P_ad on the (0001) face of Ru, 1.7 P/nm², most stable site by rev-vdW-DF2 → P local vibrational mode (LVM) frequency, lowest of three, host frozen 225 1/cm, ν_mid(P) (middle of 3 modes, fixed host) 228 1/cm, frozen-host frequency of the hardest of the three vibrational modes of the phosphorus atom 341 1/cm